{"formula": "AlVO₄", "sg": "I4̄m2", "case": "-0.5% (100) biaxial strain", "xc": "CHGNet 0.3.0 (machine-learned potential)", "strain energy [meV/atom]": 0.367, "average in-plane stress (tensile positive) [GPa]": -1.003}
{"formula": "ordered FeSn₀.₂₅Si₀.₇₅", "sg": "R3", "case": "+1% [0001] uniaxial strain", "xc": "SevenNet-0 (machine-learned potential)", "strain energy [meV/atom]": 0.537, "uniaxial stress σ (positive in tension) [GPa]": 1.370}
{"formula": "In₅GaN₆", "sg": "P3m1", "case": "-3% [112̄0] uniaxial strain", "xc": "GFN1-xTB (tight binding)", "strain energy [meV/atom]": 4.117, "uniaxial stress σ (positive in tension) [GPa]": -2.633}
{"formula": "Ge3Si3N8", "sg": "P-6", "case": "+1.5% biaxial strain in the (0001) plane", "xc": "optB88-vdW", "strain energy [meV/atom]": 7.450, "average in-plane stress (tensile positive) [GPa]": 6.612}
{"formula": "Fe₆CoPt", "sg": "P4/mmm", "case": "-2.4% [110] uniaxial strain", "xc": "EAM (force field)", "strain energy [meV/atom]": 2.686, "uniaxial stress σ (positive in tension) [GPa]": -3.030}
{"formula": "Cu₂O", "sg": "Pn3̄m", "case": "+3% [110] uniaxial strain", "xc": "MACE-MPA-0 (machine-learned potential)", "strain energy [meV/atom]": 0.803, "uniaxial stress σ (positive in tension) [GPa]": 0.636}
{"formula": "ScInN2", "sg": "R-3m", "case": "+2.4% biaxial strain in the (0001) plane", "xc": "PBEsol", "strain energy [meV/atom]": 17.47, "average in-plane stress (tensile positive) [GPa]": 9.634}
{"formula": "NaNbN₂", "sg": "R3̄m", "case": "+1% (0001) biaxial strain", "xc": "PET-MAD-S 1.6 (machine-learned potential)", "strain energy [meV/atom]": 3.261, "average in-plane stress (tensile positive) [GPa]": 4.442}
{"formula": "ordered MoS₀.₅Se₁.₅", "sg": "P3m1", "case": "biaxially strained by +3% in the (0001) plane, cell otherwise fixed", "xc": "GFN1-xTB (tight binding)", "remark": "doubtful: it relaxed to a cell whose proportions differ from the given one's by over 8%", "strain energy [meV/atom]": 16.77, "average in-plane stress (tensile positive) [GPa]": 4.390}
{"formula": "K₂NiO₂", "sg": "I4/mmm", "case": "-1.2% (001) biaxial strain", "xc": "SevenNet-l3i5 (machine-learned potential)", "strain energy [meV/atom]": 1.077, "average in-plane stress (tensile positive) [GPa]": -0.702}
{"formula": "Na₃Cl₂Br", "sg": "I4/mmm", "case": "+1% (110) biaxial strain", "xc": "PW91", "strain energy [meV/atom]": 0.638, "average in-plane stress (tensile positive) [GPa]": 0.427}
{"formula": "tetragonal Cu₂CdGeSe₄", "case": "biaxially strained by -3.6% in the (001) plane, cell otherwise fixed", "xc": "r²SCAN", "strain energy [meV/atom]": 30.18, "average in-plane stress (tensile positive) [GPa]": -6.155}
{"formula": "ordered W₀.₅Mo₀.₅O₃", "sg": "P4mm", "case": "-2% (001) biaxial strain", "xc": "MACE-MPA-0 (machine-learned potential)", "strain energy [meV/atom]": 13.46, "average in-plane stress (tensile positive) [GPa]": -7.176}
{"formula": "HfZrSnS₆", "sg": "P3m1", "case": "-2% (0001) biaxial strain", "xc": "PET-OMAD-S+D3(BJ) (machine-learned potential)", "strain energy [meV/atom]": 8.719, "average in-plane stress (tensile positive) [GPa]": -3.525}
{"formula": "C", "sg": "R-3m", "case": "-1% biaxial strain in the (0001) plane", "xc": "GFN1-xTB (tight binding)", "strain energy [meV/atom]": 8.263, "average in-plane stress (tensile positive) [GPa]": -15.76}
{"formula": "La₂Y₃LuO₉", "sg": "Cm", "case": "-3% (100) biaxial strain", "xc": "PBE", "strain energy [meV/atom]": 21.09, "average in-plane stress (tensile positive) [GPa]": -7.639}
{"formula": "NaBaCeAsO₆", "sg": "F4̄3m", "case": "-1.5% (001) biaxial strain", "xc": "PET-OMat-S (machine-learned potential)", "strain energy [meV/atom]": 5.785, "average in-plane stress (tensile positive) [GPa]": -4.584}
{"formula": "LiBiTi₂O₆", "sg": "R3", "case": "-2% (0001) biaxial strain", "xc": "r²SCAN+SOC", "strain energy [meV/atom]": 8.003, "average in-plane stress (tensile positive) [GPa]": -5.723}
{"formula": "Zr₂TiSiO₈", "sg": "Cmmm", "case": "-3% [100] uniaxial strain", "xc": "rigid-ion Morse (force field)", "strain energy [meV/atom]": 10.08, "uniaxial stress σ (positive in tension) [GPa]": -9.892}
{"formula": "BaCaTi2O6", "sg": "P4mm", "case": "-1.5% biaxial strain in the (001) plane", "xc": "MACE-MPA-0 (machine-learned potential)", "strain energy [meV/atom]": 1.854, "average in-plane stress (tensile positive) [GPa]": -0.913}
{"formula": "Na₃MnCPO₇", "sg": "P2₁/m", "case": "+2% [001] uniaxial strain", "xc": "MACE-MPA-0 (machine-learned potential)", "strain energy [meV/atom]": 1.310, "uniaxial stress σ (positive in tension) [GPa]": 1.676}
{"formula": "HfTiZr2S8", "sg": "C222", "case": "+3% biaxial strain in the (100) plane", "xc": "PBE", "strain energy [meV/atom]": 7.946, "average in-plane stress (tensile positive) [GPa]": 1.849}
{"formula": "tetragonal BaO₂", "case": "-1.6% (100) biaxial strain", "xc": "PBE", "strain energy [meV/atom]": 3.633, "average in-plane stress (tensile positive) [GPa]": -2.099}
{"formula": "In₂Al₅", "sg": "R3̄m", "case": "+1.2% [112̄0] uniaxial strain", "xc": "PET-OMAD-S (machine-learned potential)", "strain energy [meV/atom]": 0.259, "uniaxial stress σ (positive in tension) [GPa]": 0.347}
{"formula": "WS₃", "sg": "Pm3̄m", "case": "+1.2% (111) biaxial strain", "xc": "optB88-vdW", "strain energy [meV/atom]": 2.355, "average in-plane stress (tensile positive) [GPa]": 1.275}
{"formula": "ordered CdSe₀.₅S₀.₅", "sg": "P4̄m2", "case": "+1% [100] uniaxial strain", "xc": "CHGNet 0.3.0+D3(BJ) (machine-learned potential)", "strain energy [meV/atom]": 0.152, "uniaxial stress σ (positive in tension) [GPa]": 0.161}
{"formula": "stannite Cu₂HgGeS₄", "case": "+2.25% [110] uniaxial strain", "xc": "PBEsol", "strain energy [meV/atom]": 2.451, "uniaxial stress σ (positive in tension) [GPa]": 1.879}
{"formula": "BaTiO₃", "sg": "Amm2", "case": "+1.5% (001) biaxial strain", "xc": "PBE", "strain energy [meV/atom]": 5.129, "average in-plane stress (tensile positive) [GPa]": 4.179}
{"formula": "TiSn₂Si₃O₁₂", "sg": "P2", "case": "+2% (100) biaxial strain", "xc": "PBEsol", "strain energy [meV/atom]": 1.785, "average in-plane stress (tensile positive) [GPa]": 0.936}
{"formula": "ordered W₀.₂₅Mo₀.₇₅S₂", "sg": "P6̄m2", "case": "+0.75% [112̄0] uniaxial strain", "xc": "PET-OMat-S+D3(BJ) (machine-learned potential)", "strain energy [meV/atom]": 0.552, "uniaxial stress σ (positive in tension) [GPa]": 1.406}
{"formula": "In₅AlP₅As", "sg": "P3m1", "case": "+0.8% [11̄00] uniaxial strain", "xc": "PET-OMAD-S (machine-learned potential)", "strain energy [meV/atom]": 0.437, "uniaxial stress σ (positive in tension) [GPa]": 0.684}
{"formula": "Li2TaSbO6", "sg": "R3", "case": "+2.4% biaxial strain in the (11-20) plane", "xc": "PBEsol", "strain energy [meV/atom]": 11.35, "average in-plane stress (tensile positive) [GPa]": 7.343}